DFT (r2SCAN) predicts that Sn2Cd2SeTe3 (space group No. 160) has a formation energy of -0.38 eV atom⁻¹.
DFT (LDA) predicts that MoNa2F5 (space group No. 123) (remark: not the ground state) has a formation energy of -2.52 eV atom⁻¹.
PET-OMAD-S (machine-learned potential) gives SnGeC4 (space group No. 156) a formation energy of 0.99 eV atom⁻¹.
DFT-PBEsol predicts that Ga4Cu2As2Se3S (space group No. 5) has a formation energy of -0.42 eV atom⁻¹.
hybrid DFT (HSE06) predicts that Ta5Re (space group P4/mmm) has a formation energy of -0.23 eV atom⁻¹.
vdW-DF3-opt1 predicts that ZnCdMg2S4 (space group No. 8) has a formation energy of -1.17 eV atom⁻¹.
optB88-vdW gives Au2SrTe2 (space group No. 164) (remark: doubtful: it includes the strain energy of another functional's geometry) a formation energy of -0.57 eV atom⁻¹.
rev-vdW-DF2 predicts that Ti3Te5Se (space group No. 146) (remark: doubtful: it includes the strain energy of another functional's geometry) has a formation energy of -0.78 eV atom⁻¹.
PET-OMAD-S+D3(BJ) (machine-learned potential) gives HfLi2Cl6 (space group No. 162) a formation energy of -1.98 eV atom⁻¹.
DFT (r2SCAN) predicts that RhPtB2 (space group No. 119) has a formation energy of -0.11 eV atom⁻¹.
r2SCAN+rVV10 gives SnNbSSe3 (space group No. 156) (remark: doubtful: it includes the strain energy of another functional's geometry) a formation energy of -0.58 eV atom⁻¹.
hybrid DFT (HSE06) predicts that Al2MoTi3C2 (space group No. 156) has a formation energy of -0.73 eV atom⁻¹.
hybrid DFT (HSE06) gives RuMoHf2 (space group No. 123) (remark: doubtful: it includes the strain energy of another functional's geometry) a formation energy of -0.43 eV atom⁻¹.
OFR2 predicts that YScO4 (space group No. 8) has a formation energy of -3.06 eV atom⁻¹.
r2SCAN+D3(BJ) predicts that Pt2ZnMgO6 (space group No. 146) has a formation energy of -1.30 eV atom⁻¹.
DFT (LDA) gives HgCP2 (space group P21/c) (remark: doubtful: it includes the strain energy of another functional's geometry) a formation energy of 0.71 eV atom⁻¹.
DFT-PBEsol predicts that Ag2CuCa3 (space group No. 123) has a formation energy of -0.19 eV atom⁻¹.
DFT-PBEsol predicts that ZnPt4La (space group No. 65) has a formation energy of -0.81 eV atom⁻¹.
r2SCAN+D3(BJ)-ATM gives PtAgCsF6 (space group No. 149) (remark: doubtful: it includes the strain energy of another functional's geometry) a formation energy of -1.89 eV atom⁻¹.
SOGGA predicts that V2AuC (space group R3m) (remark: doubtful: it includes the strain energy of another functional's geometry) has a formation energy of -0.43 eV atom⁻¹.
DFT (r2SCAN) predicts that W2AgRh (space group Pmm2) has a formation energy of 0.35 eV atom⁻¹.
LAK predicts that ZnBeBr4 (space group No. 23) (remark: doubtful: it includes the strain energy of another functional's geometry) has a formation energy of -1.24 eV atom⁻¹.
DFT (LDA) predicts that SnCd4Te5 (space group No. 71) has a formation energy of -0.28 eV atom⁻¹.
DFT (r2SCAN) gives Ir5Co3Nb4 (space group No. 10) (remark: doubtful) a formation energy of -0.31 eV atom⁻¹.